Simulation summary

TiVO₄ (Cmmm, #65) (-2.4% isotropic strain within the (100) plane) was studied in LDA, where its density of states within about 0.2 eV of the Fermi level equals 0.450 states/eV per atom, its spin polarisation near the Fermi level equals 86.93 % and its largest spin moment on one atom equals 0.956 μB. Within revTPSS, Nb2Si3C5 (R3m) is found to have a density of states within about 0.2 eV of the Fermi level of 0.238 states/eV per atom.